Simulation summary

(100)-oriented TiPdSi2 surface [No. 31], 7.8 Å film; vdW-DF; electronic density of states near the Fermi level (within about 0.2 eV) 0.555 states/eV per atom